{"formula": "CH3Br adsorbed on Al-terminated γ-TiAl(110)", "xc": "detailed balance with unit sticking on r2SCAN+rVV10//rev-vdW-DF2", "remark": "the same calculation in rev-vdW-DF2 missed its lab check on binding energies; the slab's lower magnetic state isn't used", "log10 of the desorption rate constant in s⁻¹ at 200 °C": 11.0, "log10 of the desorption rate constant in s⁻¹ at 300 °C": 11.5, "log10 of the desorption rate constant in s⁻¹ at 400 °C": 11.8}
{"formula": "isolated neutral Al–V atom pair", "case": "collision: head-on, energy: CM frame, electronic state: lowest found", "xc": "scalar-relativistic r2SCAN", "remark": "not checked against measurements; r2SCAN's free V atom has a configuration that isn't the lowest in CCSD(T)", "distance of closest approach r0 at E = 1 eV [Å]": 1.834, "distance of closest approach r0 at E = 3 eV [Å]": 1.697, "distance of closest approach r0 at E = 10 eV [Å]": 1.436, "distance of closest approach r0 at E = 30 eV [Å]": 1.177, "distance of closest approach r0 at E = 100 eV [Å]": 0.913}
{"formula": "gas-phase dissociative electron attachment e⁻ + WF6(PMe3) → WF5(PMe3) + F⁻", "xc": "ωB97M-V//ωB97X-D3(BJ)", "remark": "not checked against measurements", "thermodynamic threshold (T = 0 K) [eV]": 0.56}
{"formula": "H interstitial in amorphous Ga-Zn-O (Ga:Zn = 1:1)", "case": "independent structural model 4 with 162 atoms", "xc": "r2SCAN + transition-state theory", "remark": "a learned potential made the glass; not checked against measurements", "hydrogen/deuterium diffusion coefficient ratio, DH/DD, at 100 °C": 3.2, "hydrogen/deuterium diffusion coefficient ratio, DH/DD, at 200 °C": 2.4, "hydrogen/deuterium diffusion coefficient ratio, DH/DD, at 300 °C": 2.0, "hydrogen/deuterium diffusion coefficient ratio, DH/DD, at 400 °C": 1.9}